Computed values

* Rb12As4Se11 in P1: HSE06+D3 net magnetization 0.00 μB/atom
* Fe10Pd17Al3 in Cmmm: DFT (r2SCAN) net magnetization 1.20 μB/atom
* Al3TiN4 in Pmn21: r²SCANh net magnetization 0.00 μB/atom
* LiAgTe in F-43m: HSEsol net magnetization 0.00 μB/atom
* Pb2Ti4O9F2 in C2/m: DFT (r2SCAN) net magnetization 0.00 μB/atom
* LiCrF6 in Pna21: r²SCAN+U+rVV10 (remark: the magnetic order is undecided) net magnetization 0.12 μB/atom
* CuCd2AlTe4 in I-42m: DFT (r2SCAN) net magnetization 0.00 μB/atom
* Mn2PtB2 in Cmmm: DFT (r2SCAN) net magnetization 0.00 μB/atom
* Ta3W4C3 in P4/nmm: DFT (r2SCAN) net magnetization 0.00 μB/atom
* NaLiTa4Te3 in Cmcm: DFT (r2SCAN) net magnetization 0.00 μB/atom
* Cd3ZnSe4 in P-43m: r²SCAN+rVV10 net magnetization 0.00 μB/atom
* aluminum arsenide in Pbca: DFT (r2SCAN) net magnetization 0.00 μB/atom